Formula, Symmetry, Case, Method, Remark, me* [m₀], experiment
Bi6Se2S4Te3, Cm, -, DFT (LDA), -, 0.16, -
NiC4N2H8O4, C2/m, "sheet, 1 layer", rVV10, doubtful, 1.40, -
PbO, P6₃mc, "2D sheet, 4 layers thick", rVV10, -, 0.62, -
Pb₂SSe, -, 2D sheet, GLLB-SC, -, 0.18, -
ZrS₂, R-3m, "2D sheet, 1-layer", HISS, -, 0.49, -
InGa₂Al₃P₆, R3, -, DFT-PBEsol, -, 0.29, -
CaCdI₄, C2/m, -, r²SCAN+D3(BJ), doubtful, 0.60, -
SrPb₂Te₃, P-3m1, -, LAK, -, 0.22, -
AlSb, P4₂/mnm, -, DFT (r2SCAN), -, 0.23, AlSb (F-43m): electron mass = 0.3 m_e (optical)
ZrBrCl, P2₁/m, "2D sheet, 2 layers thick", HSE06+D3, doubtful, 0.51, -
Ca₂Bi₂O₇, Imma, -, DFT-PBEsol, -, 0.25, -
CsAuSe₂S, C2/c, -, DFT-PBEsol, -, 0.36, -
Al₃Ga₃P₅As, P1, -, DFT-PBEsol, -, 0.37, -
Ac₄Se₂TeSH₄, C2/m, -, DFT (r2SCAN), -, 0.35, -
CuZrF6, C2/m, -, mBEEF, doubtful, 1.65, -
Mg₂TiSiN₄, Pmn2₁, -, MN15-L, -, 1.01, -
ScOI, C2/m, "2D sheet, 1-layer", DFT (LDA), doubtful, 1.06, -
BaRa₂Al₃Si₃H₃, R3, -, DFT-PBEsol, -, 0.24, -
InAl2P2As, P63mc, -, MGGAC, -, 0.37, -
Zr₄O₄Te₃S, I4mm, -, TASK, doubtful, 0.38, -
SnAt₂, P6₃mc, "2D sheet, 3 layers thick", N12-SX, -, 0.18, -
B₄As₃P, P-43m, -, MGGAC, -, 0.30, -
Li₂AgAsSe₄, I-42m, -, vdW-DF-C09, doubtful, 0.32, -
Al₅As₂P₂Sb, Imm2, -, DFT (r2SCAN), doubtful, 0.32, -
Pb₄SSe₂Te, C2/m, -, DFT (r2SCAN), doubtful, 0.16, -
YGaO₃, R-3c, -, DFT (r2SCAN), -, 0.53, -
Li₄SSe, P4/mmm, -, DFT (r2SCAN), -, 0.37, -
AlGaP₂Te₄Se₄, P1, -, SCAN, -, 0.59, -
Ga₄SiGeTe₂, I-4, -, HSEsol, -, 0.15, -
IrIBr₂, C2, -, r²SCAN+rVV10, doubtful, 0.93, -
NaAg₄Cl₅, I4/mmm, -, vdW-DF-cx, -, 0.29, -
NaMg₂AlS₄, I-42m, -, DFT (LDA), -, 0.26, -